DFT results

KTl3Te2SeS in P21, temperature: 300, bands: hse06, carriers: electrons, doping: 19 | AMSET without the carriers' screening of phonons (r2SCAN's bands fitted to HSE06's, with spin-orbit coupling) | electron mobility at 300 K (AMSET) 79 cm2/V·s | μ$_e$ (AMSET, 300 K, second-best axis) 55 cm2/V·s | ratio of POP to total scattering rate for electrons in the pristine crystal at T = 300 K 99 % | electron POP scattering rate at 300 K (undoped crystal) 70.2 per ps | μ$_e$ (n = 10¹⁹ cm⁻³, 300 K, AMSET) 66 cm2/V·s | σ (AMSET, n$_e$ = 10¹⁹ cm⁻³, T = 300 K) 105 S/cm